Calculated properties

[r2SCAN meta-GGA] Be₂B₂O₅ (space group Cmc2₁, no. 36), temperature: 900: r2SCAN BTE lattice thermal conductivity along c at 900 K = 20.42 W m-1 K-1